Simulation summary

With PBEsol, we obtain for a sheet of HfSnS2Te2 a computed bandgap of 0.00 eV.